Computed values

GGA-PBEsol predicts that the (100) face of Au1 Cu2 Sn1 (Ama2, No. 40) (8.7 Å thick film) has a surface energy of 0.98 J/m2.
GGA-PBEsol gives the (100) surface of IrCu2Al3 (Cmmm) (6.3 Å film) a surface energy of 1.42 J/m2.
DFT-LDA gives CoNiSi4 (P4/mmm) (under -1% of biaxial strain in the (001) plane) a density of states within about 0.4 eV of the Fermi level of 0.180 states/eV per atom.
GGA-PBEsol predicts that As2 Ga3 In1 P2 (Cm, No. 8) has a lattice constant a of 13.25 Å, a lattice constant b of 3.997 Å, a lattice constant c of 6.939 Å, a density of 4.915 g/cm³, a mean distance to the nearest neighbour of 2.399 Å and a β of the conventional cell of 99.94 °.